Computed values

Within SevenNet-l3i5+D3(BJ) (machine-learned potential), Cu4Cd2Si2Te3S5 (space group Pm, No. 6) is found to have a compression modulus of 64 GPa.
YUBi2 (space group P4/mmm) was studied in DFT-PBEsol, where its compression modulus equals 64 GPa.
MgCd3SeSTe2 (space group Cm, No. 8) was studied in PET-OMat-S (machine-learned potential), where its compression modulus equals 41 GPa.
Within DFT-r2SCAN, HgZnTe2 (space group I-42d, No. 122) is found to have a compression modulus of 45 GPa.
Within MACE-MPA-0 (machine-learned potential), Rh4Pt5Zn (space group P4/mmm) is found to have a compression modulus of 233 GPa.
Within PET-OMat-S (machine-learned potential), V5Ni (space group Cmmm) is found to have a compression modulus of 180 GPa.
Al3BAs4 (space group Cm) was studied in DFT-r2SCAN, where its compression modulus equals 85 GPa.
Fe4PtPd2Ni3 (space group P4mm, No. 99) was studied in DFT-PBEsol, where its compression modulus equals 214 GPa.
Within DFT-PBEsol, Hf5Mn4Fe (space group P4/mmm) is found to have a compression modulus of 171 GPa.
U4Ir4GaSn (space group P4/m) was studied in MACE-MPA-0 (machine-learned potential), where its compression modulus equals 145 GPa.
Within PET-MAD-S 1.6 (machine-learned potential), ZnCd4SeS4 (space group P1) is found to have a compression modulus of 61 GPa.
Within DFT-PBEsol, Fe12Ir2AlSn (space group P2/m, No. 10) is found to have a compression modulus of 201 GPa.